- one Mo atom on free-standing monolayer 1H-WSe2 with one W vacancy: r2SCAN+rVV10 (remark: not checked against measurements; a trap on the path costs more to leave; from below, a trap on the path costs more to leave; leaving the opening costs more) barrier to pass through the sheet from where it lands (from above) 0.01 eV, barrier to pass through the sheet from where it lands (from below) 0.01 eV
- single Bi atom on free-standing ML 1H-WS2 with one empty S column: r2SCAN+rVV10 (remark: not checked against measurements) barrier to pass through the sheet from where it lands 5.33 eV
- one Fe atom on free-standing monolayer h-BN with a four-atom hole (one N and its three neighbours) whose 6 rim atoms each carry one H: HSE06+rVV10 on r2SCAN+rVV10 geometries (remark: not checked against measurements) barrier to pass through the sheet from where it lands 0.79 eV
- one W atom on free-standing pristine monolayer 1H-MoTe2: HSE06+rVV10 on r2SCAN+rVV10 geometries (remark: not checked against measurements; a trap on the path costs more to leave; assumes that the spin changes freely) barrier to pass through the sheet from where it lands 0.31 eV